1. ThPoO [P4/nmm]: r2SCAN+rVV10 shifted to the HSE06 gap refractive index at long wavelengths 3.07, electronic permittivity 9.41, refractive index at 589 nm 3.46, birefringence at long wavelengths 0.361, birefringence at 589 nm 0.413, onset of direct absorption at 1 per μm 1.33 eV